DFT results

Compound; System; Functional; Remark; Result
pristine W(110); "reaction Mo(NMe2)4 → C8H23MoN4* + H* (by C-H scission; Mo(NMe2)4 = tetrakis(dimethylamido)molybdenum) at a full inhibitor layer of butanethiol (bound by BuSH → C4H9S* + ½ H2; 6.1 per nm²), 1.48 nm² cell"; rev-vdW-DF2//r2SCAN+rVV10; "not checked against measurements; from a constrained structure, not a true saddle"; "transition-state energy relative to the separated reactants 7.42 eV; transition-state energy relative to the adsorbed state 7.81 eV; transition-state destabilization by the inhibitor (positive if raised), inhibited minus uninhibited surface at their respective best sites 11.24 eV"
amorphous SiO2 film surface with an areal OH density of 4.1/nm²; "reaction O-H* + GaCl3 → O-GaCl2* + HCl at a full inhibitor layer of (dimethylamino)trimethylsilane (bound by SiMe3(NMe2) + H* → SiC3H9* + C2H7N; 2.8 per nm²), 1.45 nm² cell"; HSE06-D3(BJ)//r2SCAN+rVV10; "not checked against measurements; includes a rearrangement of the surface; one patch of a glass that a learned potential made; the slab has a lower form"; "transition-state energy relative to the separated reactants 0.27 eV; transition-state energy relative to the adsorbed state 1.03 eV; transition-state destabilization by the inhibitor (positive if raised), inhibited minus uninhibited surface at their respective best sites 0.74 eV; final-state energy with products adsorbed, relative to reactants at infinite separation 0.12 eV; ΔE_rxn (separated reactants → separated products) -0.14 eV"
Mo(110) with a (2×1) array of threefold-coordinated O adatoms at a coverage of 0.5 ML; "reaction [C4H9S]* + Ru(EtCp)2 → EtCp* + [C4H9S]Ru(EtCp) (Ru(EtCp)2 = bis(ethylcyclopentadienyl)ruthenium) at a full inhibitor layer of butanethiol (bound by BuSH → C4H9S* + ½ H2; 5.0 per nm²), less one molecule per cell,, 1.82 nm² cell"; r2SCAN+rVV10; "not checked against measurements; a higher saddle may lie on the way; from a constrained structure, not a true saddle; the reference layer relaxed to a lower form"; "transition-state energy relative to the separated reactants 2.83 eV; transition-state energy relative to the adsorbed state 3.48 eV"
bare C54-TiSi2(001); "reaction Hf(MeCp)2Me(OMe) → C14H19HfO* + H* (by C-H scission; Hf(MeCp)2Me(OMe) = methoxo(methyl)bis(methylcyclopentadienyl)hafnium), 1.57 nm² cell"; r2SCAN+rVV10; "this method missed its lab check on barriers; the saddle may be that of another motion; the slab has a lower form"; "transition-state energy relative to the separated reactants -1.58 eV; largest barrier from a minimum on the path itself 0.72 eV"
θ-TaN(0001), with a full layer of NH in the places of the next N; reaction N-H* + MoO2Cl2 → N-MoO2Cl* + HCl, 0.89 nm² cell; optB88-vdW//r2SCAN+rVV10; "r2SCAN+rVV10 missed its lab check on barriers; its electronic state is in doubt"; transition-state energy relative to the separated reactants 0.16 eV
pristine Cu(111); "reaction HfCl4 → HfCl3* + Cl* at a full inhibitor layer of phenylphosphonic acid (bound by PhPO3H2 → PC6H6O3* + ½ H2; 4.7 per nm²), less one molecule per cell,, 1.48 nm² cell"; optB88-vdW//r2SCAN+rVV10; "not checked against measurements; the inhibitors move aside, over an unknown barrier; the top may be a constrained point on the way into the layer"; "transition-state energy relative to the separated reactants -0.34 eV; transition-state destabilization by the inhibitor (positive if raised), inhibited minus uninhibited surface at their respective best sites 0.36 eV"
amorphous HfO2 (6.7 OH per nm²) after chemisorption of (ethylcyclopentadienyl)(dimethylpentadienyl)ruthenium as O-Ru(EtCp)* at O-H* sites with release of Hdmpd; reaction Ru(EtCp)* + H2 → RuH(EtCp)* + H* (with that H on an atom that held the fragment), 1.19 nm² cell; ωB97M-V//r2SCAN+rVV10; "not checked against measurements; an approximate top, which may be no true saddle; one patch of a glass that a learned potential made; the reference surface relaxed to a lower form"; transition-state energy relative to the separated reactants 0.53 eV
pristine Ru(0001); "reaction Ru(EtCp)2 → C14H17Ru* + H* (by C-H scission; Ru(EtCp)2 = bis(ethylcyclopentadienyl)ruthenium) at a full inhibitor layer of CF3C2H4SH (bound by CF3C2H4SH → C3H4SF3* + ½ H2; 5.7 per nm²), 1.57 nm² cell"; r2SCAN+rVV10; "not checked against measurements; from a constrained structure, not a true saddle"; "transition-state energy relative to the separated reactants 6.38 eV; transition-state energy relative to the adsorbed state 6.94 eV; transition-state destabilization by the inhibitor (positive if raised), inhibited minus uninhibited surface at their respective best sites 8.67 eV"